Formula & Space group & Case & Theory & (1+/1-) defect level above the top of the valence band [eV] & (1+/1-) defect level below the bottom of the conduction band [eV] \\
\hline
MgSO$_4$ & No. 62 & H$_{i}$ & r2SCAN with HSE06 band edges & 4.90 & 2.94 \\